Task: estimate the PBEsol ΔSCF on r2SCAN+rVV10 geometries result for an F atom (bonded to C, and to Hf of the surface) of intact adsorbed CH3F on amorphous HfO2 with 6.7 OH per nm² (coverage 0.84 per nm²) (remark: its lab check passed, but had no case like this; one small patch, and a learned potential made the glass).
Answer: core-level F 1s binding energy (from the vacuum level of the adsorbate-free surface, calibrated to one measured line) 692.21 eV